{"formula": "wurtzite GaN", "sg": "P63mc", "case": "Ca on Ga's site next to P on N's site, net spin 0 μB at charge +1 and 1 μB at charge 0, in a metastable form at charge 0", "xc": "HSE06", "remark": "a lower electronic state was found; such values missed their lab check", "Franck–Condon relaxation energy in charge state +1 after a vertical transition from charge state 0 [eV]": 1.67, "Franck–Condon relaxation energy in charge state 0 after a vertical transition from charge state +1 [eV]": 2.16}
{"formula": "amorphous SiO2 structure of typical density obtained via bond-switching moves", "case": "reaction Si-O + HCl → Si-Cl + H-O of one molecule with one Si-O bond, at one 1.62 Å bond picked for a low transition state, with the attacked Si bonded to 4 O, and the leaving O to 2 Si at an angle of 122° to the bond", "xc": "rev-vdW-DF2 on r²SCAN+rVV10 geometries", "remark": "not checked against measurements; the glass is a bond-switching model", "energy of the unreacted molecule adjacent to the bond vs. the isolated molecule and guest-free glass [eV]": 0.01}
{"formula": "free-standing (100)-cut slab of CaF₂-type CeO2 (Fm-3m) containing 4 cation planes", "case": "bare", "xc": "r²SCAN+rVV10", "remark": "not checked against measurements", "layer-averaged cation Bader charge (cation layer 1 from the surface, mean of top and bottom) [e]": 2.33, "layer-averaged cation Bader charge (cation layer 2 from the surface, mean of top and bottom) [e]": 2.38}
{"formula": "reaction Ni(tmeda)Cl2* → Ni(tmeda)Cl* + Cl* on Ni/Si-terminated NiSi(111) precovered with 5.2 Cl per nm²", "case": "1.54 nm² cell, tmeda: tetramethylethylenediamine", "xc": "harmonic transition-state theory on r²SCAN+rVV10//rev-vdW-DF2", "remark": "the same calculation in rev-vdW-DF2 missed its lab check on clean surfaces' barriers; the layer rearranges into a higher form than its reference, and a lower one may exist; the search may have missed a lower arrangement of the layer; any barrier to entering the layer is left out; may be too fast, as any rise to the separated fragments isn't counted; may be bound too weakly, as this method favours another spin", "log10 of the reactive sticking coefficient at 300 °C, neglecting site blocking by the layer": 0.0}
{"formula": "clean (110)-oriented GaAs surface", "case": "F atom (bonded to Mo; one of 6 alike) of intact adsorbed MoF6, coverage 0.74 per nm²", "xc": "r²SCAN on r²SCAN+rVV10 geometries", "remark": "less sure, as electrons probably drifted into a level that the hole pulls down", "Bader charge on F in the core-hole state, including the charge of the hole [e]": -0.03, "extra electrons in the adsorbate's Bader volumes with the core hole relative to the ground state (overestimate of charge transfer)": 0.35}
{"formula": "gas-phase abstraction Ru(acac)3 + CH3 → Ru(CH3C(O)CHC(CH2)O)(acac)2 + CH4", "case": "acac: acetylacetonate", "xc": "ωB97X-D3(BJ)", "charge on Ru in the first product from Hirshfeld population analysis [e]": 0.57, "length of the new carbon–hydrogen bond in the second reaction product [angstrom]": 1.10, "Mayer bond order (MBO) of the newly formed C–H bond in the second product": 1.00, "Hirshfeld partial charge q(C) in the second product [e]": -0.17}
{"formula": "amorphous In-Ga-Zn oxide (In:Ga:Zn = 1:4:1)", "case": "O atom (of a hydroxyl; neighbours Ga at 1.91 Å (which has 4 O), Ga at 1.98 Å (4 O); H at 0.988 Å; 0.99 Å from the defect) at interstitial H (charge -1; as a hydroxyl; nearest metals Ga at 2.5 Å, Ga at 2.5 Å, Ga at 2.7 Å, Ga at 2.9 Å and Zn at 2.9 Å)", "xc": "HSE06 ΔSCF on r²SCAN geometries", "remark": "a learned potential made the glass; metals trap two of the electrons, and in HSE06 such forms are almost never as stable as charge +1; includes a lasting rearrangement of the glass; without the cell's charged background, about 0.2 eV higher per unit of positive charge", "O 1s XPS binding energy shift vs. the mean over O atoms in the defect-free film [eV]": 1.11}
{"formula": "B-niobium(V) oxide", "sg": "C2/c", "case": "La_Nb defect", "xc": "HSE06", "closest lanthanum–oxygen distance, charge state -2 [angstrom]": 2.20, "off-center distance of the La dopant, charge state -2 [angstrom]": 0.21}
{"formula": "bare Ti(0001)", "case": "surface Ti atom (bonded to H and 9 Ti; 0.1 Å below the adsorbate-free surface's top heavy atom) beside reacted hexafluoroacetylacetone (enol) (split into C5HF4O2 (on Ti), 2 × F (on Ti) and H (on Ti)), coverage 0.84 per nm²", "xc": "PBEsol ΔSCF on r²SCAN+rVV10 geometries", "remark": "its lab check passed, but had no case like this; other products may be lower", "Ti 2p3/2 binding energy (referenced to the Fermi level, calibrated to one measured line) [eV]": 453.56, "Ti 2p3/2 CLS relative to the substrate component [eV]": -0.18}
{"formula": "BCl3/β-Si3N4(10-10) adsorption system, bare surface", "case": "coverage 0.76 per nm², reacted: split into BCl2 (on N) and Cl (on Si), 1 B-Cl bond opened", "xc": "ωB97M-V//r²SCAN+rVV10", "remark": "not checked against measurements; other products may be lower", "energy of reactive adsorption from the gas phase, negative for exothermic adsorption [eV]": -4.72}
{"formula": "AlF* + H* -> Al* + HF* on RuAl(110) (Al/Ru termination)", "xc": "harmonic transition-state theory on RPBE//rev-vdW-DF2", "log10 of the forward rate constant in s⁻¹ at 200 °C, per site at unit coverages": -11.3, "log10 of the forward rate constant in s⁻¹ at 300 °C, per site at unit coverages": -7.0, "log10 of the forward rate constant in s⁻¹ at 400 °C, per site at unit coverages": -4.0, "log10 of the backward rate constant in site⁻¹ s⁻¹ at 300 °C and unit coverages": 12.9}
{"formula": "isolated Co atom adsorbed on Cu(111) covered by two pseudomorphic Zn overlayers", "xc": "r²SCAN+rVV10", "remark": "the added element's arrangement is assumed", "shortest adatom–Zn bond length at the saddle point of the hop with the lowest activation energy [angstrom]": 2.27, "adatom height at the transition state of the easiest hop, relative to the clean surface's outermost atom [angstrom]": 1.52, "Bader charge at the transition state of the lowest-barrier hop [e]": 0.13, "magnitude of the Hirshfeld atomic spin population N↑ − N↓ of the adatom at the easiest hop's saddle point [μ_B]": 1.99}
{"formula": "hexagonal lanthana", "case": "Sc_La defect, charge +1, spin 1/2, about Cs symmetry, nucleus: Sc with 4 O at 1.99 to 2.02 Å, part of the defect, 3.15 Å from the atom with the most spin", "xc": "r²SCAN on HSE06 geometries", "remark": "not checked against measurements", "e²qQ/h of ⁴⁵Sc [MHz]": -31.7}
{"formula": "reaction (Cp)* → cyclo[CCHCHCHCH]* + H* on Mo/Si-terminated tetragonal MoSi2(110)", "xc": "optB88-vdW//rev-vdW-DF2", "remark": "the same calculation in rev-vdW-DF2 missed its lab check", "E_a from the adsorbed reactant [eV]": 0.95}
{"formula": "SiH3SiH2 adsorbed on the Mo(110) surface with 2.3 preadsorbed acetylacetonate ligands per nm²", "case": "1.75 nm² cell, acac: acetylacetonate", "xc": "r²SCAN+rVV10//rev-vdW-DF2", "remark": "the same calculation in rev-vdW-DF2 missed its lab check on clean surfaces; an adsorbed state may be short-lived; the layer has a lower arrangement that the search missed; the clean surface's cell may differ in width", "adsorption energy difference from the bare surface (positive if weaker) [eV]": 0.00}
{"formula": "monoclinic zirconium dioxide", "case": "N_i defect, net spin 1 μB at charge +4 and 0 μB at charge +3, in a metastable form at charge +4", "xc": "HSE06", "remark": "one charge is never the lowest (negative U); such energies were too low in their lab check", "vertical emission energy for radiative capture of an electron by the defect in charge state +4 [eV]": 3.99}
{"formula": "La substituting for Ta in amorphous Ta4N", "case": "mean over sites", "xc": "RPBE on r²SCAN geometries", "remark": "not checked against measurements; a learned potential made the glass; only 1 site gave a value; sites were chosen for an easy hop of the host's atom", "energy gained on bringing a Ta vacancy from far away to a neighbouring site [eV]": 0.00, "E_m into a neighbouring V_Ta [eV]": 0.12, "vacancy-mechanism activation energy referenced to Ta self-diffusion, ΔE_m − E_b with E_b positive for attraction [eV]": -1.39}
{"formula": "F diffusion along the Σ17 (530)[001] symmetric tilt grain boundary in bcc W", "xc": "PBEsol", "remark": "the same calculation in r2SCAN missed its lab check", "segregation energy from the W lattice interior, most stable bulk site as reference (negative = stable segregation) [eV]": -2.83}
{"formula": "bond-breaking step that turns adsorbed CH3 into adsorbed CH2 plus hydrogen adatom on Co/Si-terminated CoSi2(110)", "xc": "optB88-vdW//rev-vdW-DF2", "remark": "not checked against measurements", "reaction energy E_rxn, non-interacting separate adsorbates [eV]": -0.01}
{"formula": "reconstructed amorphous InGaZnO4 with OH, then OH replaced by Br at 6.9 per nm²", "case": "recoil ejection of ZnBr from the surface, kick along the outward normal to the group ZnBr as a whole with ligands that it shared with its neighbours, which has 2 Zn-O, 1 Zn-Br, 1 Br-In and 1 Br-Zn bonds to the surface and whose Zn lies 1.66 Å below the highest atom, 1.16 nm² cell at 0 K", "xc": "r2SCAN", "remark": "not checked against measurements; a learned potential made the glass", "energy to remove a neutral ZnBr fragment to infinity without any relaxation [eV]": 6.37}
{"formula": "water attack that cleaves the Ti–N bond of the oxidized titanium nitride surface model TiF3-NHTi(OH)3 in an aqueous medium", "case": "3 further explicit waters, in pure water, hydrolysis", "xc": "B3LYP-D4/C-PCM", "remark": "this method missed its lab check; the metal has fewer neighbors than in many solids, so may react far more easily than its film; the metal may hold too few waters; ωB97M-V's barriers on metals are below measured ones; forms with a further bridge, which can be much lower, were left out", "free-energy increase ΔG at 25 °C between the two states identified by ωB97M-V as setting the barrier [kJ/mol]": 33.2}
{"formula": "m-hafnia", "case": "H_i-Sc_Hf pair, charge 0, atom: O with 1 H at 0.99 Å, 2 Hf at 2.16 to 2.24 Å and 1 Sc at 2.19 Å, 1.0 Å from the defect", "xc": "r2SCAN", "ground-state q_Bader(O) [e]": -1.36, "Bader charge difference Δq of O (defective minus pristine crystal) [e]": -0.07}
{"formula": "AlN(0001) with 75% F coverage relative to the top-layer Al sites", "case": "C atom (bonded to 3 H and N; C-N 1.49 Å) of intact adsorbed HNMe2, coverage 1.00 per nm²", "xc": "r²SCAN ΔSCF on r²SCAN+rVV10 geometries", "remark": "not checked against measurements; the slab has an unscreened polarization field; a bond of the surface opens", "ΔBE(C 1s) relative to C bonded to 3 H and N in HNMe2(g) [eV]": 0.30, "initial-state part of the C 1s shift (relative to C bonded to 3 H and N in gaseous HNMe2) [eV]": 1.88, "final-state (screening) part of the C 1s shift (relative to C bonded to 3 H and N in gaseous HNMe2) [eV]": -1.58}
{"formula": "amorphous Ga-Zn oxide (Ga:Zn = 1:2)", "case": "Zn atom (bonded to 4 O; to 3 O without the defect; 2.74 Å from the defect) at interstitial H (charge -1; as a hydroxyl; nearest metals Ga at 2.4 Å, Zn at 2.5 Å, Zn at 2.5 Å, Zn at 2.7 Å and Zn at 2.7 Å)", "xc": "LAK on r²SCAN geometries", "remark": "such values missed their lab check; a learned potential made the glass; metals trap two of the electrons, and in HSE06 such forms are almost never as stable as charge +1; includes a lasting rearrangement of the glass", "C_Q(⁶⁷Zn) [MHz]": 31.4}
{"formula": "carbon interstitial near the heterointerface of an amorphous Al2O3 film on amorphous InGa3Zn2O8", "case": "0.8 Å into the amorphous InGa3Zn2O8 from interface 2, bonded to 1 Ga + 2 O at charge +2, bonded to 1 Ga + 1 In + 1 O at charge 0", "xc": "HSE06", "remark": "one site in one model", "net spin polarization N↑ − N↓ in charge state +1 [μ_B]": 1, "closest-neighbor bond length of the C atom, to O, charge state +1 [angstrom]": 1.182, "IAO partial charge on C (charge state +1) [e]": 0.02, "max. Hirshfeld spin per atom (C, q = +1) [μ_B]": 0.31}
{"formula": "vapor-phase ligand metathesis of RhF6 with Zn(C2H5)2 giving Rh(C2H5)F5 and Zn(C2H5)F", "xc": "ωB97M-V//ωB97X-D3(BJ)", "remark": "not checked against measurements", "transition-state enthalpy (298 K, quartet, step 1 of 2) relative to infinitely separated reactants [kJ/mol]": -391.2}
{"formula": "clean 4H-SiC (11-20)", "case": "surface Si atom (bonded to 3 C, and to C and Zn of the adsorbate; level with the adsorbate-free surface's top heavy atom) beside reacted ZnEt2 (split into C2H5Zn (on C and Si) and C2H5 (on Si)), coverage 0.93 per nm²", "xc": "r²SCAN on r²SCAN+rVV10 geometries", "remark": "other products may be lower", "ground-state partial charge on Si from Bader analysis [e]": 2.75, "Bader charge on Si in the core-hole state, including the charge of the hole [e]": 1.69}
{"formula": "zinc blende Si0.5Ge0.5", "case": "Ir_Si defect, an ordered alloy, net spin 1 μB at charge 0 and 0 μB at charge -1", "xc": "HSE06", "remark": "the same atoms are lower as another defect; the spin is unsure; such energies were too low in their lab check", "vertical emission energy for radiative capture of an electron by the defect in charge state 0 [eV]": 0.09, "optical ionization energy (vertical) for electron detrapping from charge -1 [eV]": 0.46, "vertical emission energy for radiative capture of a hole by the defect in charge state -1 [eV]": 0.63, "vertical photoionization energy for hole emission from charge state 0 [eV]": 1.00}
{"formula": "tetragonal STO", "sg": "I4/mcm", "case": "Os_Ti defect, net spin 2 μB at charge 0 and 1 μB at charge -1", "xc": "HSE06", "remark": "depends on the cell's size; may include a distortion of the host itself", "trap level E_t − E_v (0/−) [eV]": 2.87, "trap depth E_c − E_t (0/−) [eV]": 0.48}
{"formula": "surface obtained by adsorbing 7.0 HBr per nm² on the bare (001) face of anatase TiO2", "case": "reaction HBr(g) → HBr(surface, split or whole), 1.28 nm² cell", "xc": "r²SCAN+rVV10", "remark": "not checked against measurements; a rebuilt layer, which a real surface needn't reach; the starting surface has a lower form", "mean reaction energy between zero coverage and this coverage [eV]": -1.29, "mean ΔE_rxn from 5.5 nm⁻² up to this coverage [eV]": -0.30}
{"formula": "hydroxylated α-Al2O3(0001) surface with 15.3 bridging OH groups per nm²", "case": "Al atom (in a molecule with no bond to the surface; bonded to 3 C) of intact adsorbed Al2Me6, coverage 0.73 per nm²", "xc": "r²SCAN ΔSCF on r²SCAN+rVV10 geometries", "remark": "its lab check passed, but had no case like this; partly dissociated, with a bond stretched by over 18%; its calibration, in a metal, may not carry over", "Al 2p3/2 core-level binding energy (CLBE, from the surface's pre-adsorption vacuum level, aligned to one measured peak) [eV]": 76.84}
{"formula": "thermal atomic layer deposition of Pt on Pt(111) using PtF6, NH3 and H2, pulsed in that order", "case": "doses: 10 Pa for 2 s then 100 Pa for 10 s then 100 Pa for 10 s, with 5 s purges", "xc": "a mean-field microkinetic model on optB88-vdW//rev-vdW-DF2 (worse than guessing on published processes)", "remark": "this model missed its lab check; saturation is unsure, as dense layers rebuild the surface; no growth of Pt; that may be false, as this functional puts deposition too far uphill", "net Pt growth per cycle at 200 °C [atoms/nm²]": 0.00}